First-principles data

Q: What does DFT-r2SCAN give for Au<sub>4</sub>Cu<sub>3</sub> (space group C2/m)?
A: The mean Bader basin volume V<sub>Bader</sub> of Cu is 11.8 Å³ and the mean Bader basin volume V<sub>Bader</sub> of Au is 18.0 Å³.